optB88-vdW//rev-vdW-DF2 predicts that the reaction OSiO* → SiO* + O* on Si-terminated MnP-type RhSi(011) (axes b < a < c) (remark: not checked against measurements) has a reaction energy (each species adsorbed separately) of 1.16 eV.
HSE06-D3(BJ)//r²SCAN+rVV10 predicts that the reaction Ge2H6(g) → GeH3* + GeH3* (dissociative adsorption) at the two atoms of one dimer (bare Si and bare Si) on H-passivated Si(001)-2×1, except at the reaction site, with a single C atom in the closest non-bonded top-layer site of the same type (2.36 nm² supercell) (remark: not checked against measurements; other bonds change too; the product isn't quite the equation's) has a reaction energy (from the separated reactants to the product) of -1.58 eV.
optB88-vdW//rev-vdW-DF2 gives the surface dissociation step Hf(NH2)I* + * → Hf(NH)I* + H* on Hf/N-terminated HfN(100) (remark: this method puts whole depositions too far uphill; the program warned about an electronic state) a reaction energy (each species adsorbed separately) of -0.46 eV.
RPBE//rev-vdW-DF2 predicts that the elementary step H2O* + Cl* → HCl* + OH* on Ir(111) (remark: not checked against measurements) has a reaction energy (each species adsorbed separately) of 1.33 eV.
RPBE//r²SCAN+rVV10 predicts that the etch step *PtF4 + *F → PtF5(g) (the Pt is an adatom, and takes F from the terrace) on Pt(111) with 3.7 F per nm² on its terrace (1.07 nm² cell) (remark: not checked against measurements; its electronic state is in doubt; other bonds change too; the open-shell product is less sure) has a reaction energy (to the separated products) of 1.78 eV, a desorption energy of the gaseous product of 1.74 eV and a desorption energy of the gaseous product (from its lowest adsorbed form found) of 1.30 eV.
RPBE//r²SCAN+rVV10 predicts that the etch step HBr(g) → Br (on 1 Ir) + H (on 1 O) (HBr splitting its H-Br bond, starting over Ir and O) on bare IrO2(110) (1.20 nm² cell) (remark: not checked against measurements) has a reaction energy (from the separated reactants to the product) of -2.20 eV.
r²SCAN+rVV10//rev-vdW-DF2 predicts that CH2CO* → CH2* + CO* on Ru(10-11) (remark: not checked against measurements) has a reaction energy (each species adsorbed separately) of -0.55 eV.
RPBE//rev-vdW-DF2 gives SiHCH3(a) → CH3(a) + SiH(a), CoSi(100), Co/Si termination (remark: not checked against measurements) a reaction energy (each species adsorbed separately) of 0.65 eV.
r²SCAN+rVV10//rev-vdW-DF2 gives hydrogen transfer from adsorbed CH3CH2CH3 to the N-terminated ε-TaN(10-11) surface to form adsorbed CH3CH2CH2 (remark: not checked against measurements) a reaction energy (each species adsorbed separately) of -1.07 eV.
optB88-vdW//rev-vdW-DF2 predicts that the reaction Ti(CH3CH(CH3)O)4(NH3)* → Ti(CH3CH(CH3)OH)(CH3CH(CH3)O)3(NH2)* on N/Ti-terminated TiN(100) (remark: this method puts whole depositions too far uphill) has a reaction energy (each species adsorbed separately) of 0.68 eV.
r²SCAN+rVV10 gives the reaction O-Zr(C5H5)(NMe2)2* + NH2 → O-Zr(C5H5)(NMe2)(NMeCH2)* + NH3 (hydrogen abstraction by a radical; following O-H* + ZrCp(NMe2)3 → O-Zr(C5H5)(NMe2)2* + HNMe2; the grafted Zr is bonded to one O of the surface) on α-cristobalite SiO2(101) surface with 4.9 single silanol groups/nm² (cell area 1.63 nm²) (remark: not checked against measurements) a reaction energy (from the separated reactants to the separated products) of -0.82 eV, a reaction energy (from the separated reactants to the separated products, at the best site found) of -0.88 eV, a reaction energy (from the separated reactants to the adsorbed products, before desorption) of -1.51 eV and a desorption energy of the gaseous product of 0.69 eV.
rev-vdW-DF2 predicts that the reaction TiCpCl3* → Ti(cyclo[CCHCHCHCH])Cl3* + H* on Si-terminated C54-TiSi2(111) (remark: this method puts whole depositions too far uphill) has a reaction energy (each species adsorbed separately) of -0.15 eV.